{"formula": "CuI", "sg": "P3m1", "xc": "HSE06", "computed band gap [eV]": 1.52, "measured": "CuI (zincblende, F-43m): band gap = 3.1 eV"}